Relaxed structures from a DFT study of N on O's site near the interface of amorphous HfO2 on amorphous InGaZn4O7

They can include metastable forms and reference structures, such as a clean host or a free molecule. Learned potentials proposed many of the starting structures, and made any amorphous part.

A periodic cell (Ga11Hf40In11NO156Zn44, charge +1), relaxed in r2SCAN:
263
Lattice="11 0 0 0 11 0 0 0 26.5684" pbc="T T T"
O 3.217 6.522 0.366
O 0.124 6.899 0.73
O 6.648 8.87 0.773
In 1.649 2.431 0.879
O 9.826 9.404 1.024
Zn 7.429 7.083 1.14
Zn 2.886 8.34 1.148
Zn 0.165 10.796 1.079
O 1.976 10.025 1.174
Zn 6.006 1.774 1.362
O 1.632 4.449 1.439
O 6.267 5.539 1.386
In 7.978 10.4 1.496
O 5.288 10.926 1.54
Zn 4.453 5.973 1.834
O 10.959 1.582 1.982
Zn 3.421 0.021 2.118
O 7.886 1.346 2.266
Zn 10.262 7.815 2.285
O 2.698 1.78 2.539
O 5.421 3.183 2.532
Zn 5.589 9.127 2.528
O 4.21 7.838 2.619
O 8.936 4.057 2.702
Zn 6.955 4.285 2.727
Ga 9.353 2.294 2.755
O 8.472 7.224 2.811
Zn 1.517 5.151 3.217
O 3.519 5.456 3.542
O 7.113 9.885 3.527
In 3.796 3.216 3.742
O 0.157 6.43 3.707
Zn 1.035 1.822 3.752
O 10.355 9.094 3.97
O 4.058 10.467 3.959
In 9.044 5.654 4.15
Zn 5.842 0.202 4.345
O 1.774 3.528 4.417
Ga 3.748 7.139 4.377
O 10.031 1.803 4.485
Zn 8.274 8.666 4.496
O 7.091 4.821 4.63
O 2.257 8.308 4.56
Zn 10.207 10.87 4.734
Ga 0.486 7.866 4.836
O 5.05 2.015 5.019
O 1.339 0.257 5.09
Ga 2.803 9.997 5.168
Zn 6.395 3.304 5.513
O 5.128 7.42 5.532
O 8.278 7.145 5.684
Zn 1.022 4.622 5.936
O 10.028 4.886 5.875
Zn 9.578 2.987 6.101
Zn 6.514 6.108 6.076
O 8.916 10.327 6.085
O 6.051 10.804 6.327
O 2.276 5.99 6.402
O 0.089 7.871 6.612
Ga 1.211 1.287 6.658
O 7.795 2.354 6.714
Zn 5.387 8.944 6.721
Zn 4.696 1.226 6.756
Ga 7.715 0.443 6.93
O 0.465 2.924 6.916
O 5.359 4.49 6.87
O 3.386 9.517 6.87
In 9.461 6.512 7.342
O 2.877 1.106 7.417
Zn 10.204 9.507 7.384
Zn 3.683 5.207 7.471
O 0.112 0.24 7.706
Zn 1.904 7.488 7.671
O 7.639 5.466 7.979
O 6.349 8.285 8.316
In 6.581 3.616 8.431
O 5.258 1.967 8.482
Ga 2.69 10.397 8.461
O 7.712 0.212 8.741
Zn 0.662 3.843 8.715
O 10.719 5.539 8.736
O 9.408 8.342 8.767
O 1.479 9.028 8.834
O 2.621 4.08 8.9
O 3.513 6.842 8.862
Zn 3.332 2.294 9.202
Ga 0.247 0.882 9.444
Zn 4.641 8.317 9.427
Zn 5.758 0.508 9.632
In 6.741 6.417 9.598
O 4.215 10.209 9.595
O 2.049 0.71 9.827
O 10.687 2.558 9.802
In 7.715 9.3 9.802
O 5.367 4.84 10.03
In 10.963 8.916 10.336
Zn 8.287 1.305 10.434
O 7.381 3.066 10.406
In 3.311 5.455 10.449
O 10.105 10.852 10.399
Ga 10.287 5.88 10.469
O 6.066 7.964 10.834
O 8.433 6.087 10.875
O 4.088 2.043 11.034
O 0.545 7.071 11.081
O 6.915 10.948 11.101
Zn 5.591 3.298 11.371
O 8.946 8.838 11.508
In 3.324 10.938 11.528
Zn 8.413 4.231 11.633
O 10.411 4.512 11.723
Zn 10.759 2.589 11.764
O 1.579 9.74 11.918
O 2.276 4.553 12.056
O 3.723 6.842 12.105
Zn 2.071 7.902 12.193
O 9.079 1.569 12.319
Zn 9.396 10.594 12.27
Zn 2.745 2.631 12.378
Zn 8.296 7.357 12.542
Ga 5.176 7.92 12.543
O 4.711 9.697 12.575
O 1.022 1.759 12.937
Zn 6.367 10.761 12.952
Zn 0.557 5.422 13.067
O 5.13 3.982 13.154
O 6.541 7.031 13.422
O 3.717 0.893 13.463
O 8.149 4.08 13.555
Zn 3.471 5.101 13.578
Zn 1.035 10.806 13.678
O 6.528 1.597 13.788
O 1.383 7.083 13.798
Ga 8.261 2.248 13.892
O 9.541 6.639 13.868
O 10.19 9.944 13.909
Zn 6.446 5.083 13.964
Zn 10.736 8.089 14.346
O 7.149 9.605 14.319
O 2.928 3.171 14.371
O 10.908 4.225 14.607
Zn 4.06 10.231 14.606
Hf 4.788 2.221 14.671
O 4.503 8.213 14.768
Hf 1.097 2.632 14.935
O 2.165 9.676 14.873
O 9.313 1.523 15.221
Hf 9.238 5.205 15.287
O 3.12 5.728 15.394
Hf 8.739 10.326 15.411
Hf 2.576 7.68 15.454
O 0.969 0.81 15.599
O 7.226 5.89 15.59
Hf 6.491 7.859 15.551
O 4.735 0.696 16.046
O 5.084 3.755 16.031
O 8.44 8.347 16.143
O 8.141 3.73 16.225
O 0.625 7.935 16.174
O 7.507 0.477 16.57
O 10.222 9.984 16.691
O 1.799 3.242 16.752
Hf 1.296 10.232 16.854
O 5.405 6.633 17.048
Hf 3.349 4.577 17.052
O 9.728 5.991 17.054
O 5.865 9.135 17.069
O 2.909 8.792 17.192
Hf 8.679 2.082 17.291
Hf 6.589 4.777 17.371
Hf 10.077 7.986 17.489
Hf 5.813 0.099 17.672
O 1.932 0.625 18.126
O 10.233 3.494 18.09
O 2.92 6.237 18.192
Hf 4.456 7.968 18.223
O 10.151 1.027 18.322
O 7.278 3.01 18.424
O 4.866 4.347 18.445
Hf 0.92 2.271 18.477
O 0.407 9.285 18.636
O 7.667 5.91 18.763
O 7.505 0.46 19.028
O 8.74 8.714 18.963
O 4.676 9.944 19.02
O 2.323 3.815 19.077
Hf 9.561 5.136 19.128
O 0.147 6.676 19.116
O 5.094 1.564 19.209
Hf 9.299 10.66 19.576
Hf 1.823 5.714 19.912
O 5.561 7.445 19.922
Hf 4.19 3.301 20.016
Hf 7.623 7.661 20.299
Hf 7.209 2.129 20.421
Hf 1.119 8.928 20.396
O 0.728 2.039 20.514
O 8.674 3.712 20.491
O 2.766 7.614 20.468
Hf 4.391 0.101 20.597
O 0 4.67 20.699
O 8.992 1.204 20.936
O 9.015 6.438 20.886
O 2.452 10.344 20.929
O 10.88 10.472 20.979
O 5.878 3.689 21.063
O 3.413 4.918 21.087
O 3.362 1.787 21.201
O 8.3 9.562 21.335
O 6.173 0.611 21.456
Hf 10.142 2.803 21.508
Hf 4.539 7.594 21.719
O 0.01 8.013 21.896
O 4.83 9.559 21.879
Hf 1.658 0.877 22.016
O 6.699 7.83 22.235
O 1.422 6.002 22.268
Hf 10.271 5.883 22.355
O 7.527 2.652 22.718
Hf 6.676 10.038 22.694
Hf 9.876 10.224 22.798
O 10.818 1.27 22.985
O 1.711 3.079 23.014
Hf 6.481 4.275 22.974
Hf 2.905 4.67 23.01
O 4.759 6.083 23.065
O 10.202 4.001 23.192
O 8.053 5.701 23.281
O 8.185 0.213 23.401
O 3.276 8.127 23.402
O 0.965 9.915 23.404
Hf 1.309 7.816 23.494
O 4.619 3.56 23.623
O 2.713 0.716 23.811
N 8.98 8.729 24.025
O 5.655 0.613 24.31
O 10.803 6.622 24.337
Hf 7.372 7.306 24.328
O 6.076 8.942 24.486
Hf 0.421 2.503 24.604
O 2.477 5.88 24.644
Hf 7.637 1.655 24.673
Hf 4.089 1.995 24.849
O 9.524 9.791 24.944
O 7.277 3.801 24.956
Zn 9.163 4.313 24.956
Hf 4.109 7.131 25.041
O 9.468 2.165 25.158
Hf 2.154 10.376 25.309
O 5.877 6.314 25.394
O 1.204 8.497 25.461
O 2.358 2.987 25.58
O 10.993 4.188 25.749
Hf 10.137 8.047 25.808
O 0.845 0.814 25.964
O 8.48 6.9 26.03
O 3.852 8.95 25.961
Hf 5.518 10.297 26.017
O 3.725 0.439 26.14
O 7.274 0.417 26.307
O 5.314 2.689 26.3
Zn 6.065 4.49 26.323
Hf 1.293 5.587 26.405

A periodic cell (Ga11Hf40In11NO156Zn44, charge +5), relaxed in r2SCAN:
263
Lattice="11 0 0 0 11 0 0 0 26.5684" pbc="T T T"
O 3.286 6.449 0.294
O 0.229 6.962 0.474
O 6.661 8.801 0.764
In 1.691 2.381 0.917
O 9.824 9.296 0.956
Zn 7.496 7.056 1.114
O 1.994 9.961 1.179
O 6.283 5.573 1.32
Zn 2.958 8.257 1.268
Zn 0.166 10.704 1.309
Zn 6.143 1.675 1.391
O 1.58 4.393 1.446
In 7.991 10.276 1.629
O 5.328 10.827 1.62
Zn 4.511 5.959 1.892
O 10.991 1.506 2.047
Zn 10.322 7.681 2.174
Zn 3.475 10.983 2.221
O 5.438 3.17 2.32
O 7.931 1.223 2.394
O 2.748 1.734 2.556
Zn 6.996 4.263 2.636
O 8.974 4.001 2.683
O 8.554 7.151 2.73
O 4.177 7.752 2.675
Zn 5.562 8.999 2.717
Ga 9.382 2.245 2.813
Zn 1.554 5.092 3.236
O 3.567 5.359 3.523
O 0.215 6.442 3.599
O 7.121 9.769 3.571
In 3.896 3.18 3.694
Zn 1.084 1.809 3.796
O 10.374 9.124 3.882
O 4.125 10.42 4.012
In 9.084 5.615 4.115
Zn 5.921 0.191 4.347
O 1.857 3.492 4.416
O 10.094 1.801 4.534
O 7.11 4.809 4.542
O 2.268 8.291 4.52
Ga 3.613 6.911 4.644
Zn 8.375 8.695 4.595
Ga 0.487 7.888 4.752
Zn 10.281 10.866 4.764
O 5.166 2.011 4.948
O 1.382 0.217 5.098
Ga 2.836 9.94 5.184
Zn 6.513 3.293 5.497
O 5.159 7.377 5.52
O 8.35 7.098 5.645
O 10.145 4.894 5.824
Zn 1.143 4.625 5.908
Zn 6.565 6.083 6.024
Zn 9.67 3.003 6.127
O 8.964 10.261 6.068
O 2.509 6.043 6.171
O 6.101 10.799 6.325
O 0.176 7.852 6.556
Ga 1.266 1.29 6.652
Zn 4.768 1.266 6.713
O 7.874 2.34 6.701
Zn 5.449 8.922 6.662
O 5.421 4.456 6.83
Ga 7.787 0.423 6.906
O 0.577 2.955 6.913
O 3.379 9.385 6.885
In 9.534 6.496 7.306
O 2.95 1.046 7.354
Zn 10.326 9.498 7.386
Zn 3.775 5.22 7.469
Zn 2.055 7.626 7.542
O 0.09 0.308 7.681
O 7.7 5.444 7.925
O 6.409 8.283 8.268
In 6.632 3.607 8.408
Ga 2.739 10.41 8.447
O 5.287 1.969 8.471
O 7.769 0.212 8.719
Zn 0.719 3.837 8.719
O 10.76 5.517 8.707
O 9.455 8.343 8.744
O 2.682 4.112 8.841
O 3.525 6.86 8.796
O 1.459 9.094 8.78
Zn 3.381 2.317 9.173
Zn 4.691 8.323 9.343
Ga 0.287 0.896 9.434
In 6.783 6.424 9.512
Zn 5.832 0.477 9.556
O 4.265 10.212 9.566
O 2.102 0.745 9.785
O 10.774 2.575 9.846
In 7.769 9.302 9.776
O 5.394 4.871 9.992
In 10.97 8.926 10.296
Zn 8.324 1.312 10.403
O 7.394 3.07 10.392
In 3.338 5.472 10.413
Ga 10.326 5.875 10.429
O 10.163 10.875 10.423
O 8.464 6.11 10.817
O 6.118 7.977 10.771
O 4.051 2.122 11.05
O 0.572 7.086 11.034
O 6.961 10.946 11.073
Zn 5.595 3.327 11.348
In 3.397 0.008 11.478
O 8.992 8.874 11.525
Zn 8.432 4.255 11.571
O 10.422 4.53 11.723
Zn 10.787 2.604 11.801
O 1.651 9.779 11.881
O 2.264 4.614 12.041
O 3.753 6.882 12.066
Zn 2.099 7.915 12.076
O 9.099 1.59 12.287
Zn 9.405 10.62 12.292
Zn 2.703 2.686 12.398
Zn 8.293 7.35 12.449
Ga 5.2 7.992 12.426
O 4.742 9.763 12.546
Zn 6.386 10.813 12.919
Zn 0.56 5.492 13.022
O 0.973 1.76 13.109
O 5.116 4.077 13.127
O 6.543 7.17 13.405
O 3.687 0.96 13.469
O 8.146 4.131 13.51
Zn 1.068 10.787 13.505
O 6.452 1.685 13.64
Zn 3.457 5.185 13.564
O 1.351 7.208 13.719
Ga 8.184 2.284 13.767
O 9.547 6.649 13.779
Zn 6.448 5.183 13.88
O 10.215 10.037 14.009
Zn 10.656 8.132 14.275
O 2.913 3.257 14.36
O 7.115 9.79 14.443
Hf 4.778 2.332 14.614
Zn 4.062 10.353 14.612
O 10.939 4.266 14.652
O 4.459 8.363 14.767
Hf 1.096 2.707 15.023
O 2.071 10.018 14.993
O 9.066 1.472 15.158
Hf 9.217 5.265 15.215
Hf 2.535 7.846 15.317
O 3.08 5.899 15.387
O 7.207 5.959 15.528
Hf 6.495 7.931 15.505
Hf 8.753 10.315 15.494
O 4.857 0.815 16.008
O 5.098 3.88 15.991
O 0.523 8.098 16.079
O 8.482 8.343 16.09
O 8.104 3.807 16.158
O 0.596 1.235 16.304
O 1.972 3.349 16.765
O 7.769 0.326 17.025
Hf 3.397 4.759 17.03
O 9.616 5.975 17.034
O 5.391 6.639 17.006
Hf 1.216 10.232 16.959
Hf 8.815 2.203 17.134
O 2.889 8.794 17.09
O 5.872 9.161 17.06
O 10.068 10.049 17.147
Hf 6.574 4.804 17.27
Hf 10.122 7.874 17.554
Hf 5.782 0.101 17.669
O 10.289 3.549 17.951
Hf 4.427 8.012 18.134
Hf 0.957 2.203 18.31
O 7.303 2.859 18.322
O 2.916 6.303 18.329
O 1.916 0.444 18.373
O 4.899 4.405 18.419
O 9.974 1.244 18.573
O 0.703 8.917 18.558
O 7.606 5.813 18.885
O 4.507 9.999 18.925
O 8.664 8.516 19.001
O 2.269 3.804 19.118
Hf 9.534 5.016 19.144
O 0.013 6.492 19.081
Hf 8.985 10.591 19.1
O 5.024 1.639 19.181
O 7.085 0.185 19.356
Hf 1.701 5.696 19.922
O 5.428 7.496 19.889
Hf 4.149 3.401 19.957
Hf 7.101 2.099 20.301
Hf 7.525 7.404 20.301
Hf 1.108 9.206 20.416
Hf 4.384 0.141 20.529
O 0.781 1.907 20.453
O 8.6 3.558 20.513
O 10.339 10.202 20.561
O 10.918 4.468 20.683
O 2.511 7.647 20.729
O 5.888 3.765 21.025
O 9.087 6.39 21.03
O 8.745 1.03 21.098
O 3.358 4.984 21.083
O 2.448 10.504 21.066
O 3.48 1.914 21.241
Hf 10.109 2.514 21.364
O 5.948 0.88 21.628
Hf 4.407 7.581 21.665
O 7.846 9.324 21.674
O 4.909 9.507 21.749
Hf 1.827 1.155 22.039
O 1.192 5.942 22.207
O 6.555 6.891 22.181
O 0.28 8.887 22.329
Hf 10.099 5.473 22.492
Hf 9.498 10.255 22.492
Hf 6.207 4.619 22.824
O 10.916 1.021 22.888
Hf 6.42 10.384 22.863
Hf 2.839 4.707 22.993
O 1.73 3.019 23.055
O 4.428 6.081 23.077
O 10.156 3.542 23.152
O 7.093 2.988 23.352
Hf 1.343 7.642 23.409
O 8.246 5.478 23.524
O 3.268 8.216 23.478
O 8.084 0.284 23.583
O 4.472 3.616 23.579
O 2.655 0.576 23.912
O 8.99 8.614 23.983
Hf 7.442 7.309 24.128
O 10.725 6.621 24.23
O 5.584 0.536 24.41
O 6.04 8.814 24.415
Hf 0.451 2.506 24.567
O 2.388 5.96 24.597
Hf 4.066 2.014 24.82
Hf 7.407 1.885 24.956
O 5.953 6.056 25.046
Hf 4.176 7.102 25.009
O 1.024 8.831 25.092
O 9.986 10.476 25.092
O 9.597 1.554 25.348
Zn 9.14 4.914 25.406
O 2.4 3.061 25.579
O 10.989 4.157 25.631
Hf 2.302 10.397 25.581
Hf 10.118 8.195 25.681
N 9.726 0.362 25.891
O 8.541 6.861 25.931
O 5.589 2.626 25.996
O 7.971 3.559 25.971
O 3.86 8.926 26.028
O 0.995 0.911 26.063
Hf 5.552 10.213 26.164
O 3.824 0.535 26.279
Zn 6.279 4.47 26.311
O 7.247 0.372 26.439
Hf 1.372 5.498 26.398

A periodic cell (Ga11Hf40In11NO156Zn44, charge +5), relaxed in r2SCAN:
263
Lattice="11 0 0 0 11 0 0 0 26.5684" pbc="T T T"
O 3.309 6.429 0.268
O 0.259 6.925 0.461
O 6.875 8.809 0.493
In 1.67 2.327 0.908
Zn 7.478 7.045 1.108
Zn 2.968 8.243 1.228
O 9.883 9.197 1.156
O 2.01 9.949 1.181
O 6.277 5.546 1.315
Zn 6.174 1.571 1.421
O 1.593 4.346 1.444
Zn 0.18 10.64 1.358
O 5.324 10.629 1.643
In 7.954 10.177 1.686
Zn 4.502 5.935 1.87
O 10.975 1.447 2.069
Zn 10.349 7.571 2.216
Zn 3.498 10.957 2.199
O 5.469 3.068 2.301
O 7.919 1.082 2.571
O 2.747 1.692 2.551
Zn 6.996 4.216 2.605
O 8.957 3.908 2.724
O 8.563 7.045 2.703
O 4.126 7.703 2.668
Ga 9.37 2.156 2.872
Zn 5.406 8.972 3.081
Zn 1.564 5.042 3.228
O 3.586 5.307 3.513
O 0.24 6.4 3.628
O 7.095 9.669 3.629
In 3.908 3.141 3.667
Zn 1.095 1.772 3.796
O 10.351 9.077 3.989
O 4.166 10.405 4.048
In 9.062 5.563 4.124
Zn 6.009 0.248 4.339
O 1.871 3.453 4.418
O 7.069 4.801 4.51
O 2.269 8.278 4.544
O 10.128 1.761 4.583
Ga 3.586 6.863 4.642
Zn 8.398 8.7 4.7
Ga 0.497 7.849 4.791
Zn 10.306 10.832 4.817
O 5.18 2.013 4.955
O 1.411 0.197 5.112
Ga 2.85 9.921 5.205
O 5.162 7.426 5.426
Zn 6.521 3.3 5.513
O 8.331 7.054 5.667
O 10.145 4.869 5.827
Zn 1.149 4.6 5.897
Zn 6.534 6.099 5.969
O 8.968 10.237 6.116
Zn 9.687 2.98 6.152
O 2.526 6.015 6.155
O 6.118 10.8 6.317
O 0.19 7.806 6.597
Zn 4.777 1.247 6.712
Ga 1.282 1.287 6.653
O 7.881 2.334 6.706
Zn 5.45 8.923 6.658
O 5.45 4.505 6.833
Ga 7.795 0.42 6.926
O 0.597 2.952 6.926
O 3.393 9.373 6.906
In 9.534 6.465 7.32
O 2.962 1.038 7.359
Zn 10.36 9.477 7.425
Zn 3.779 5.207 7.478
Zn 2.042 7.61 7.574
O 0.089 0.315 7.674
O 7.748 5.405 7.981
O 6.404 8.268 8.252
In 6.643 3.609 8.417
O 5.296 1.976 8.462
Ga 2.739 10.408 8.456
O 7.762 0.214 8.735
Zn 0.733 3.838 8.73
O 10.794 5.525 8.715
O 2.696 4.11 8.841
O 3.514 6.862 8.793
O 9.451 8.333 8.765
O 1.434 9.11 8.777
Zn 3.388 2.313 9.17
Zn 4.694 8.322 9.335
Ga 0.286 0.899 9.43
In 6.796 6.424 9.513
Zn 5.827 0.489 9.569
O 4.265 10.211 9.571
O 2.102 0.749 9.785
O 10.774 2.579 9.842
In 7.768 9.304 9.783
O 5.397 4.877 9.99
In 10.965 8.934 10.323
Zn 8.323 1.315 10.411
O 7.394 3.071 10.403
In 3.346 5.473 10.415
Ga 10.332 5.883 10.431
O 10.159 10.884 10.422
O 8.474 6.122 10.827
O 6.125 7.985 10.761
O 4.059 2.122 11.043
O 0.576 7.091 11.043
O 6.957 10.95 11.081
Zn 5.6 3.331 11.353
In 3.395 0.012 11.481
O 8.992 8.887 11.536
Zn 8.437 4.264 11.569
O 10.427 4.534 11.72
Zn 10.788 2.611 11.797
O 1.646 9.781 11.875
O 2.267 4.62 12.034
O 3.76 6.89 12.055
Zn 2.109 7.921 12.078
O 9.1 1.601 12.288
Zn 9.399 10.635 12.297
Zn 2.708 2.692 12.389
Ga 5.206 7.999 12.418
Zn 8.299 7.357 12.455
O 4.74 9.766 12.541
Zn 6.378 10.825 12.922
Zn 0.557 5.506 13.021
O 0.978 1.763 13.097
O 5.116 4.09 13.121
O 6.545 7.181 13.4
O 3.69 0.964 13.463
O 8.146 4.144 13.506
Zn 1.068 10.794 13.501
O 6.45 1.701 13.628
Zn 3.456 5.19 13.56
O 1.357 7.219 13.719
Ga 8.181 2.299 13.763
O 9.56 6.658 13.775
Zn 6.447 5.193 13.877
O 10.218 10.048 14.007
O 2.915 3.261 14.346
Zn 10.663 8.144 14.274
O 7.112 9.803 14.44
Hf 4.778 2.342 14.608
O 10.94 4.274 14.644
Zn 4.063 10.361 14.615
O 4.459 8.372 14.765
Hf 1.094 2.713 15.009
O 2.072 10.027 14.985
O 9.06 1.482 15.15
Hf 9.221 5.276 15.212
Hf 2.538 7.85 15.321
O 3.084 5.904 15.375
O 7.212 5.971 15.521
Hf 6.495 7.942 15.503
Hf 8.753 10.328 15.487
O 4.861 0.825 15.998
O 5.103 3.889 15.981
O 8.107 3.819 16.15
O 0.526 8.108 16.076
O 8.484 8.355 16.08
O 0.585 1.247 16.289
O 1.975 3.355 16.744
O 7.778 0.336 17.024
Hf 3.4 4.762 17.021
O 9.616 5.991 17.028
O 5.398 6.657 16.996
Hf 1.221 10.251 16.95
Hf 8.822 2.217 17.128
O 2.891 8.818 17.084
O 5.876 9.176 17.053
O 10.067 10.064 17.136
Hf 6.579 4.818 17.262
Hf 10.122 7.893 17.547
Hf 5.788 0.116 17.661
O 10.295 3.567 17.934
Hf 4.425 8.027 18.128
O 1.939 0.475 18.342
Hf 0.967 2.225 18.295
O 7.305 2.866 18.31
O 2.915 6.321 18.289
O 4.907 4.426 18.409
O 0.7 8.95 18.549
O 9.979 1.262 18.572
O 7.605 5.823 18.871
O 4.511 10.016 18.91
O 8.658 8.529 18.991
O 2.286 3.834 19.086
Hf 9.539 5.037 19.13
O 0.016 6.523 19.063
Hf 8.986 10.603 19.075
O 5.03 1.659 19.168
O 7.089 0.196 19.351
Hf 4.159 3.426 19.95
Hf 1.708 5.727 19.893
O 5.426 7.506 19.878
Hf 7.105 2.112 20.295
Hf 7.519 7.409 20.291
O 0.802 1.94 20.422
Hf 1.108 9.21 20.412
Hf 4.376 0.163 20.508
O 8.607 3.571 20.485
O 10.329 10.21 20.545
O 2.539 7.671 20.646
O 10.934 4.494 20.659
O 5.894 3.779 21.019
O 9.09 6.402 21.005
O 2.437 10.526 21.043
O 8.741 1.048 21.104
O 3.357 5.019 21.061
O 3.486 1.938 21.221
Hf 10.123 2.534 21.332
O 5.94 0.885 21.618
Hf 4.387 7.592 21.644
O 7.838 9.316 21.693
O 4.881 9.519 21.725
Hf 1.834 1.182 22.02
O 1.188 6.008 22.186
O 6.555 6.893 22.163
O 0.268 8.889 22.31
Hf 10.107 5.494 22.472
Hf 9.498 10.269 22.467
O 10.922 1.064 22.813
Hf 6.198 4.643 22.824
Hf 6.382 10.376 22.848
O 1.731 3.043 23.042
Hf 2.821 4.738 22.969
O 10.168 3.571 23.119
O 4.419 6.106 23.064
O 7.082 3.017 23.369
O 4.442 3.636 23.544
O 8.248 5.502 23.498
Hf 1.286 7.671 23.466
O 3.22 8.222 23.467
O 8.046 0.283 23.575
O 2.628 0.59 23.905
O 9.016 8.671 24.029
Hf 7.465 7.337 24.111
O 10.699 6.615 24.242
O 5.568 0.514 24.417
O 5.991 8.787 24.35
Hf 0.448 2.507 24.549
O 2.373 5.971 24.588
Hf 4.064 2.032 24.81
N 9.774 0.167 24.905
Hf 7.397 1.916 24.977
O 5.97 6.064 25.01
Hf 4.185 7.114 24.976
O 0.915 8.922 25.1
O 9.593 1.466 25.178
Zn 9.152 4.92 25.364
O 2.382 3.051 25.582
O 10.983 4.134 25.627
Hf 2.291 10.423 25.581
Hf 10.07 8.194 25.767
O 5.575 2.707 25.908
O 8.547 6.819 25.917
O 9.495 10.465 25.85
O 8.021 3.547 25.988
O 3.854 8.93 26.008
O 0.935 0.882 26.057
Hf 5.575 10.182 26.159
O 3.813 0.566 26.301
Zn 6.31 4.489 26.275
Hf 1.392 5.454 26.389
O 7.137 0.514 26.554
